Computed values

Q: What does HSE give for F on the C site adjacent to vanadium on the Si site in 4H-SiC (4H polytype, charge -1, spin 3/2, on the hexagonal site of Si and the quasi-cubic site of C, about Cs symmetry, nucleus: Si with 4 C at 1.84 to 1.91 Å, 3.17 Å from the atom with the most spin, mean of 2 alike) (remark: the isotropic part lacks core polarization)?
A: The smallest-magnitude principal value of the ²⁹Si hyperfine tensor is -7.98 MHz, the intermediate-magnitude principal value of the ²⁹Si hyperfine tensor is -8.25 MHz and the silicon-29 hyperfine interaction along the principal axis of strongest coupling is -10.2 MHz.

Q: What does HSE give for Mg on the Si site adjacent to Si on the N site in β-Si3N4 (charge -2, spin 1/2, on the N site with 3 Si at a mean 1.74 Å, about Cs symmetry, nucleus: Si with 4 N at 1.75 to 1.76 Å, 2.83 Å from the atom with the most spin) (remark: the isotropic part lacks core polarization)?
A: The smallest-magnitude principal value of the ²⁹Si hyperfine tensor is 7.67 MHz, the intermediate-magnitude principal value of the ²⁹Si hyperfine tensor is 11.5 MHz and the silicon-29 hyperfine interaction along the principal axis of strongest coupling is 11.7 MHz.

Task: estimate the HSE result for an Au substitutional adjacent to a S substitutional in Si (charge 0, spin 1/2, about Cs symmetry, nucleus: Si with 4 Si at 2.36 to 2.37 Å, 5.91 Å from the atom with the most spin, mean of 2 alike) (remark: the isotropic part lacks core polarization).
Answer: smallest-magnitude principal value of the ²⁹Si hyperfine tensor -27.3 MHz, intermediate-magnitude principal value of the ²⁹Si hyperfine tensor -28.2 MHz and silicon-29 hyperfine interaction along the principal axis of strongest coupling -41.1 MHz